Calculated properties

When actinium oxyiodide in P4/nmm, No. 129 is calculated with HSE, the calculated Eg^dir is 4.80 eV.

When defect chalcopyrite mercury thiogallate in I4̄, No. 82 is calculated with r²SCAN, the r2SCAN-calculated ε_inf is 6.13.